| Compound | Space group | System | Functional | Magnetic moment on the Re atom [Bohr magnetons] | Trace of the relaxation volume tensor [Å³] | Nearest Re–N separation [Å] |
|---|---|---|---|---|---|---|
| Ti2N | P42/mnm | substitutional Re impurity at the Ti site (Re_Ti) | r²SCAN | 0 | -2.1 | 2.04 |